Calculated properties

monoclinic HfO2 (P2_1/c), strontium-on-hafnium substitution next to copper at an interstitial site, charge 0, spin 1/2, about C1 symmetry, nucleus: Hf with 7 O at 2.04 to 2.29 Å, 3.77 Å from the atom with the most spin by r²SCAN on HSE06 geometries (remark: hardly checked against measurements for such a metal; the isotropic part lacks core polarization) => ¹⁷⁷Hf Fermi contact hyperfine interaction 3.92 MHz, ¹⁷⁷Hf anisotropic hyperfine parameter b (A∥ = a + 2b) 0.99 MHz
amorphous oxide of In and Zn in the atomic ratio 1:2, O atom (bonded to 2 In and 2 Zn; 3.31 Å from the defect) at an O vacancy (charge +2; the missing O was bonded to 1 In and 3 Zn; nearest metals Zn at 1.6 Å, Zn at 2.2 Å, Zn at 2.2 Å, In at 3.2 Å and In at 3.3 Å) by HSE06 on r²SCAN geometries (remark: such values missed their lab check; a learned potential made the glass; includes a lasting rearrangement of the glass) => C_Q(¹⁷O) 2.19 MHz